Simulation summary

Formula & Symmetry & Method & Result \\
\hline
ordered Sr₃.₅Ca₀.₅CoFe₃O₁₂ & Amm2, no. 38 & r²SCAN+U & electric field gradient Vzz at Ca 0.28 ×10²¹ V/m²; EFG asymmetry parameter η at the Ca site 0.40; absolute value of eQV_zz/h at the calcium nucleus 0.271 MHz; highest NQR transition frequency for Ca 0.057 MHz; electric field gradient Vzz at Co 19.2 ×10²¹ V/m²; EFG asymmetry parameter η at the Co site 0.03 \\
MgFePdPt & F4̄3m, no. 216 & r²SCAN+SOC & orbital moment per Fe atom (M ∥ a) 0.021 μB; orbital moment per Pd atom (M ∥ a) 0.019 μB; orbital moment per Pt atom (M ∥ a) 0.067 μB \\
C₁₄H₁₄IN₃O₃S & P1̄, no. 2 & r²SCAN+rVV10 & volume 10.3 Å^3/atom \\
Eu2TeBr2 & R-3m & r²SCAN+rVV10 & electron effective mass in the ab plane 0.42 m₀; effective mass of electrons along the crystallographic c axis 1.5 m₀ \\